First-principles data

When Al(C$_{2}$H$_{5}$)F on Al-terminated Al$_{3}$Ti(110) is calculated with rev-vdW-DF2, the d(Al–F) in the adsorbate is 1.89 Å. We ran rev-vdW-DF2 on Al(C$_{2}$H$_{5}$)$_{2}$F on the Al/Ir-terminated (110) surface of IrAl and found that its d(Al–F) in the adsorbate is 1.83 Å.